First-principles data

Formula  Space group  Case  Functional  Remark  Result
thermal ALD of Ir on Ir(111) from Ir(CH2CHCHCH2)Cp, then HI, then H2  -  doses: 10 Pa for 2 s then 100 Pa for 10 s then 100 Pa for 10 s, with 5 s purges  a mean-field microkinetic model on rev-vdW-DF2 (worse than guessing on published processes)  this model missed its lab check; the model has no sink for the precursor's carbon, so any that stays limits growth; by-products leave only because the model's crowding weakens their binding; self-limited growth, with solid C favoured  net Ir deposition per ALD cycle at 300 °C 0.67 atoms/nm²; net Ir deposition per ALD cycle at 400 °C 1.6 atoms/nm²
the aqueous cleavage of the Si-O bond of Si(CH(CH3)2)(OH)2-OSiH3 (a cluster model of a low-k film or a silane's monolayer) by OH⁻  -  3 further explicit waters, etchant at 1 mol/L, associative path  r²SCAN-D4/SMD//B3LYP-D4  this method missed its lab check; the change with temperature is unreliable  log10 of the Eyring rate constant per bond (s⁻¹) at 80 °C and 1 M etchant 3.8
ordered In0.125Al0.875N  Cm  molybdenum interstitial defect, ordered alloy  DD-RSH-CAM  a lower state may be missing; less sure for a partly filled d or f shell; a charge may not be stable; an unsure finite-size correction; this method missed its lab check  transition level (5+/4+) above Ev 0.16 eV; transition level (5+/4+) below Ec 5.06 eV
tantalum disilicide  P6222  substitutional zinc on the silicon site  optB86b-vdW on r²SCAN geometries  not checked against measurements  defect formation energy of dissolved Zn, chemical potentials fixed by bulk Zn and bulk Si 0.63 eV
the reaction CH3N(CH2)CH2* → CH3N(CH)CH2* + H* on Al/Ir-terminated IrAl(110)  -  -  rev-vdW-DF2  -  length of the breaking C-H bond in the transition state 1.62 Å; imaginary frequency of the transition state (magnitude, rigid slab) 823 cm^-1; net atomic Bader charges summed over the adsorbate in the transition state -1.06 e; zero-point energy correction to the forward activation energy -0.14 eV
Ru(0001) surface with a monolayer of hydrogen adsorbed at fcc hollow sites  -  reacted Cl2 (split into 2 × Cl (on Ru)), surface coverage 0.99 nm⁻²  r²SCAN on r²SCAN+rVV10 geometries  other products may be lower  work function of the adsorbate-covered surface 5.50 eV
gas-phase fragmentation [RhH(PF3)3]⁺ → [RhH(PF3)2]⁺ + PF3  -  -  ωB97M-V//ωB97X-D3(BJ)  not checked against measurements  0 K dissociation energy 1.26 eV
aqueous [Ga(CH4N2O)(H2O)5]³⁺ ion  -  octahedral, singlet, ligand bound by 1 carbonyl O; ligand, in any protonation state: urea  ωB97M-V/SMD//B3LYP-D4 with 12 explicit outer waters  -  net IAO charge on the outer-sphere waters 0.85 e
metal-ferroelectric-metal stack of (001)-oriented P4mm BaTiO3 and Pd(001) electrodes at zero bias  -  17 cation planes thick, ending in TiO2, fcc Pd strained to fit the film, abrupt single-domain model  r²SCAN+rVV10  not checked against measurements; carriers spilled into the film in r2SCAN+rVV10, so barriers and fields reflect a pinned band edge, not the interface  Pz(E = 0) of the mid-film structure 26.0 μC/cm²; D-field in the middle of the film 25.0 μC/cm²
the gas-phase dissociative electron attachment e⁻ + BClBr → BCl⁻ + Br  -  -  CCSD(T)//ωB97X-D3(BJ)  not checked against measurements  thermochemical onset at 0 K 2.64 eV
atomic H adsorbed on bare amorphous Al2O3  -  coverage 0.90 per nm²  r²SCAN+rVV10  a self-trapped state could be lower; the gap nearly closes, so it's sensitive to the cell and method; one small patch, and a learned potential made the glass  d_min(H_ads-O_surf) 0.96 Å
5-layer stack of MoS2 in AbA BcB CaC BcB CaC stacking  -  registry given bottom first, anions in caps  DFT-LDA  not checked against measurements; the LDA lacks long-range dispersion  interlayer binding energy Eb per interface 12.59 meV/Å^2
the gas-phase reaction CoCp2 → CoCp + Cp  -  -  PBE0-D3(BJ)  a ground state's spin is unsure  shortest Co–C bond distance to the departing ligand in the reactant 2.072 Å; longest Co–C distance to the leaving group in the reactant 2.133 Å; Wiberg-Mayer bond order to the leaving group (total) 1.24; sum of Bader atomic charges over the leaving ligand in the reactant -0.38 e; vertical bond dissociation energy, electronic energy only 381 kJ/mol
Mo2C  Pbcn  H trapped at a vacancy of Mo, H next to 3 Mo and 1 C, including the vacancy's formation, H taken from H2 gas, removed Mo referred to the pure element  r²SCAN+rVV10 on rescaled r²SCAN geometries  not checked against measurements  solution energy E_sol excluding zero-point energy 2.45 eV; solution energy including r2SCAN zero-point energy 2.50 eV
Ge-doped tetragonal Hf0.5Zr0.5O2 (P42/nmc) with 6.25% of the cation sites substituted  -  polar-phase (001) in-plane lattice, ε∥ = -1%, this phase in its lowest-energy epitaxial orientation, single quasirandom Hf15Zr15Ge2O64 supercell  DFT-LDA  not checked against measurements  direction-averaged optical permittivity 5.32
diamond cubic Si  Fd-3m  Al on Si's site next to a vacancy of Si, charge -2, spin 1/2, about C2h symmetry, nucleus: Al with 6 Si at 2.70 to 2.74 Å, part of the defect, 2.73 Å from the atom with the most spin  r²SCAN on HSE06 geometries  the isotropic part lacks core polarization  ²⁷Al Fermi contact coupling A_iso -55.7 MHz; axial hyperfine coupling constant b of ²⁷Al with A∥ = a + 2b 1.68 MHz